GGA-PBEsol predicts that an adsorbed tin cluster of 3 atoms on clean RuO₂(110) (lowest-energy flat-lying configuration) (remark: the slab's magnetism may be an artefact) has a smallest Sn-Sn separation within the cluster of 3.26 angstrom, a closest contact with a surface O atom of 2.08 angstrom, a sum of the Bader charges of the cluster atoms of 2.85 e, a ms of the cluster (Hirshfeld, net) of 0.0 μB and an adhesion energy relative to the free cluster frozen in its supported geometry (positive = bound) of 7.60 eV.